First-principles data

TiTa2Si2 (space group P4/mbm), (100) surface, 6.6 Å film by DFT (r2SCAN) -> surface energy 3.02 J/m2
RhPtCu2 intermetallic (space group R3m, rhombohedral), (11-20) facet, d_slab = 4.0 Å by hybrid DFT (HSE06) (remark: doubtful: it includes the strain energy of another functional's geometry) -> surface energy 1.90 J/m2
BaSn2Te3 (space group C2/c), (001) surface, 8.7 Å film by DFT (r2SCAN) -> surface energy 0.24 J/m2
MgSc6Cu5 (space group Cmmm), (010) surface, 13.8 Å film by BEEF-vdW (remark: doubtful: it includes the strain energy of another functional's geometry) -> surface energy 1.25 J/m2